Simulation summary

r2SCAN+rVV10 on rescaled rev-vdW-DF2 geometries predicts that one hafnium atom incorporated on the molybdenum sublattice of tetragonal MoSi₂ at 1.1 Å below the silicon-terminated (112) face (remark: the same calculation in rev-vdW-DF2 missed its lab check on pure metals) has a reaction energy ΔE for host + Hf(s) → Hf-substituted host + Mo(s) of 0.50 eV and a segregation energy relative to the equivalent site 5.0 Å below the surface (negative if this site is favored) of -0.84 eV.
r2SCAN on r2SCAN+rVV10 geometries gives the reaction B-N + H2 → B-H + H-N of one molecule with one B-N bond in sp²-bonded a-BN (one bond chosen as representative, 1.44 Å long, coordination 3 N at the attacked B and 3 B at the leaving N, angles to the bond at that N 110° and 119°) (remark: barely checked against measurements; the glass is a bond-switching model; other bonds change too; probably about 0.2 eV too low, to judge by coupled cluster on molecules) a saddle-point energy (isolated molecule + pristine glass taken as zero) of 2.05 eV and a reaction barrier measured from the molecule's most stable state beside the bond of 2.00 eV.